compound & symmetry & case & functional & remark & result \\
\hline
InLiCl4 & R-3m & - & PBE+D3(BJ) & - & directionally averaged hole effective mass (harmonic mean) 1.113 mₑ \\
Pd4Se3S5 & R3 & +3% biaxial strain in the (10-10) plane & DFT (PBEsol) & - & average volume per atom 18.2 Å³ per atom \\
rutile-type iridium(IV) oxide & - & biaxial ε∥ = +1.5%, (001) plane & DFT (PBEsol) & - & softest optical mode frequency at q = 0 (negative if unstable) 179.2 1/cm \\
silicon(IV) oxide & C2221 & biaxial ε∥ = +2%, (001) plane & BKS (force field) & - & strain-induced change in total energy 2.760 meV/atom; ⟨σ∥⟩ (tension positive) 1.774 GPa \\
ordered Sn0.5Ge1.5SiN4 & Pm & - & SevenNet-0 (machine-learned potential) & without LO-TO splitting & maximum zone-center phonon frequency (no LO-TO splitting) 900 1/cm \\
ordered Cu2Sb0.75As0.25 & P4mm & - & SevenNet-l3i5 (machine-learned potential) & - & G_Hill 16.41 GPa; Young's modulus (Voigt–Reuss–Hill average) 46.38 GPa; elastic stiffness c11 119.6 GPa; elastic stiffness c12 72.84 GPa; elastic stiffness c13 79.53 GPa; elastic stiffness c33 103.8 GPa \\
SnZrSr2O6 & I4/m & +0.8% [001] uniaxial strain & DFT-LDA & - & strain-induced change in total energy 0.788 meV/atom; uniaxial tensile stress (negative in compression) 2.340 GPa \\
NiPt2CoSi4 & Pm & external pressure of 6 GPa & rev-vdW-DF2 & - & average volume per atom 13.2 Å³ per atom \\